Calculated properties

Task: estimate the r2SCAN molecular dynamics result for the recoil ejection of SiH from the surface of Si(111), with one H on each top Si atom, then modified (added H: 1.7 per nm²) (kick along the outward normal to the group SiH as a whole, which has 3 Si-Si bonds to the surface and whose Si lies 1.50 Å below the highest atom, 1.15 nm² cell at 0 K) (remark: this method missed its lab check on differences between elements' cohesive energies).
Answer: recoil energy threshold 9.64 eV and ratio of the threshold recoil energy Tth to the fixed-atom removal energy E_rem 1.33